Computed values

| compound | system | method | remark | partial charge of the attacked magnesium from Bader analysis [e] | Bader charge on the leaving O atom [e] | net Bader charge on the reacting molecule's N [e] | QTAIM charge of the transferred H atom [e] |
|---|---|---|---|---|---|---|---|
| amorphous CaMgSi2O6 | reaction Mg-O + NH3 → Mg-NH2 + H-O of one molecule with one Mg-O bond, at one 2.1 Å bond picked for a low transition state, with the attacked Mg bonded to 5 O, and the leaving O to 1 Si, 2 Mg and 1 Ca at angles of 94°, 96° and 163° to the bond, in the product | r2SCAN+rVV10 | a learned potential made the glass; other bonds change too | 1.68 | -1.56 | -1.46 | 0.66 |